Computed values

We ran r2SCAN+rVV10 on aurous iodide in Cmme and found that its electric field gradient V_zz at Au is -26.3 ×10²¹ V/m², its Au quadrupolar asymmetry parameter η_Q is 0.10, its magnitude of the Au quadrupole coupling constant is 347 MHz and its highest nuclear quadrupole resonance frequency of gold is 174 MHz.